Simulation summary

Calculations on the (100) surface of Tl3VSe4 (I-43m) (ending in 2 Se over Tl3V) with r2SCAN+rVV10 yield a filled surface states above valence top of 0.22 eV and a tensile surface stress averaged over directions of 0.3 N/m.
With r2SCAN+U, we obtain for a (11-20)-oriented surface of nickel(II) stannate (NiSnO3) (R3c) (top layer O, then 2 O) a filled surface states above valence top of 0.79 eV, an empty surface states below conduction bottom of 0.10 eV and a tensile surface stress averaged over directions of 1.4 N/m.